Simulation summary

Formula, Space group, Method, Cohesive energy E_c including the spin-orbit interaction [eV/atom]
Ta3K3Si2O13, P-62m, r²SCAN, 6.37
osmium heptafluoride (OsF7), P-1, r2SCAN+rVV10, 3.55
O2PtF6, R-3, r2SCAN+rVV10, 2.90
PtNaKF6, P312, r²SCAN, 3.71
PtKPS4, I4/mcm, r2SCAN+rVV10, 3.88
Al2Ir2Fe2TiHf, P-4m2, r²SCAN, 5.72
C20H12FeN8Pt, P-1, r2SCAN+rVV10, 5.42
CaZr2IrO8, Cmmm, r²SCAN, 6.14